Simulation summary

* CuNi2Te2 (Pmm2), (001) surface: learned potential, on a structure that it relaxed and DFT didn't CO adsorption energy E$_{ads}$ by machine-learned force field (MLFF-optimised geometry, not re-optimised with DFT) -0.95 eV
* LaNb$_{3}$O$_{9}$ (Pnma): r²SCAN theoretical density 5.11 g/cm^3, cohesive energy per atom 6.86 eV atom⁻¹